Computed values

Crystal	System	Functional	Height of the Sr atom above its initial position at 102.47 fs [Å]	Height of the Sr atom above its initial position at 132.47 fs [Å]	Height of the Sr atom above its initial position at 171.47 fs [Å]
bare tetragonal SrTiO3(001), SrO-ended	recoil ejection of Sr from the surface, Sr atom 0.19 Å below the topmost atom, with 8 Sr-O bonds to the surface, 11.77 eV recoil along the outward surface normal, 1.21 nm² cell, 0 K, single trajectory	r²SCAN molecular dynamics	3.53	4.02	4.53